Formula, Space group, Method, Remark, Formation energy [eV/atom]
RbKNb2O6, "I4mm, No. 107", DFT (PBEsol), -, -2.6
Ba2AuP, R-3m, PET-MAD-S 1.6+D3(BJ) (machine-learned potential), -, -1.0
Pr2Mn4Si3Ge, "Amm2, No. 38", DFT (PBEsol), doubtful, -0.6
Nb4TaMo, "P-3m1, No. 164", MACE-MPA-0 (machine-learned potential), -, 0.0
In2AlAs3, "Cm, No. 8", DFT-LDA, doubtful: it includes the strain energy of another functional's geometry, -0.1
Li2MgHgBi2, P-4m2, PET-OMAD-S (machine-learned potential), -, -0.3
CdAl4P4Se, "R3m, No. 160", PET-OMAD-S (machine-learned potential), -, -0.5
VRuTaO6, "P42nm, No. 102", r2SCAN+rVV10, doubtful: it includes the strain energy of another functional's geometry, -2.4
PbRhCl6, "R-3m, No. 166", HSE06 hybrid DFT, doubtful: it includes the strain energy of another functional's geometry, -0.8
Na2SiTeO6, "R3, No. 146", HSE06 hybrid DFT, doubtful: it includes the strain energy of another functional's geometry, -1.8
ScTiCu4GaAl, "P4/mmm, No. 123", rMS-RPBEl, -, -0.4
SrMgIn2, "Fm-3m, No. 225", mBEEF, -, -0.3
Ti4Zr4BiSb3, "Amm2, No. 38", DFT (PBEsol), -, -0.4
Rb2TeBr4I2, "C2/m, No. 12", PET-OMAD-S+D3(BJ) (machine-learned potential), -, -1.3
BaBeSnO4, "Cm, No. 8", MACE-MPA-0 (machine-learned potential), -, -2.4
Hf6AuSn, "Pm-3, No. 200", DFT-LDA, doubtful: it includes the strain energy of another functional's geometry, -0.3
Cd2ZnSTe2, "Imm2, No. 44", DFT-LDA, -, -0.4
Sn2GePb5, "Cmm2, No. 35", SCAN+rVV10, -, 0.1
α-VIr, Cmmm, DFT-LDA, -, -0.6
VRh2Ir, "P4/mmm, No. 123", PBEsol+SOC, doubtful: it includes the strain energy of another functional's geometry, -0.4
Ge3Sn6C, R3m, rev-vdW-DF2, doubtful: it includes the strain energy of another functional's geometry, 0.3
YCo2BSi, I4mm, r2SCAN+rVV10, -, -0.6
L10 TiGa, -, RPA@r2SCAN, -, -0.5
NbRh5, "Cmmm, No. 65", PET-OMAD-S (machine-learned potential), -, -0.3